DFT results

Crystal  Symmetry  System  Theory  Remark  Magnetic moment per atom [μ_B/atom]  experimental value
AgFe$_{2}$SbTe$_{4}$  Ama2  -  r2SCAN+rVV10  not the ground state  0.98  -
TaMnIr$_{2}$  P4/mmm  spins up-up-down  BLYP  -  0.20  -
MnCu$_{14}$Sn  P4/mmm  on the lattice of MnNi14Sn  r2SCAN meta-GGA  -  0.27  -
Hf$_{2}$ZrCrN$_{4}$  Pmmm  -  HSE12s  -  0.38  -
TiAlSe$_{3}$  Pnma  -  HSE06 hybrid DFT  -  0.20  -
Cu$_{4}$MnSi$_{2}$S$_{7}$  C2  -  HSE06 hybrid DFT  -  0.36  -
UNCl  P4/nmm  -  HSE06 hybrid DFT  -  0.67  -
Co2Pd3Fe  Pmm2  -1.5% uniaxial strain along [001], other dimensions held  GGA-PBEsol  -  1.26  -
VPt$_{4}$Se$_{8}$Te$_{2}$  P3m1  -  r2SCAN+D3(BJ)  -  0.10  -
W3VS6Se2  P3m1  at 2 GPa  r2SCAN+D3(BJ)  -  0.08  -
YFe$_{2}$NiGa$_{4}$  R$\bar{3}$m  -  HSE03  -  0.68  -
MgV$_{2}$TaO$_{6}$  R3  -  HSE06 hybrid DFT  -  0.50  -
HfFePd$_{6}$  P4/mmm  -0.8% biaxial strain in the (001) plane  HSE06 hybrid DFT  -  0.56  -
perovskite KNiF$_{3}$  Pm$\bar{3}$m  +0.75% biaxial strain in the (001) plane  GGA-PBEsol  -  0.00  -
BaEu2Cu6Al3  C2/m  +1.2% biaxial strain in the (010) plane  GGA-PBEsol  -  1.17  -
Sr$_{2}$FeTaO$_{6}$  P4/mmm  +3% biaxial strain in the (001) plane  r2SCAN meta-GGA  -  0.49  -
FeCoNi$_{3}$  Imm2  -  HSE06 hybrid DFT  -  1.44  -
VCo6Ge6  P6/mmm  -  r2SCAN+rVV10  -  0.64  -
RbNaRuF$_{6}$  P312  -  r2SCAN meta-GGA  -  0.22  -
Ag2CoI4  P-42m  spins up-up-down  sX-LDA  -  0.14  -
Nb2WReSe8  Pmm2  -  rVV10  -  0.01  -
Ag$_{2}$CoGeSe$_{4}$  Pmn2$_{1}$  spins up-down-up-down  GGA-PBEsol  -  0.00  -
FeCr$_{2}$S$_{4}$  Fd$\bar{3}$m  +1% uniaxial strain along [001]  GGA-PBEsol  -  0.29  unstrained FeCr2S4 (spinel, Fd-3m): saturation moment per atom = 0.227 μB
BaEuCu$_{2}$Se$_{2}$F$_{2}$  P4mm  +1% biaxial strain in the (001) plane  HSE06 hybrid DFT  -  0.88  -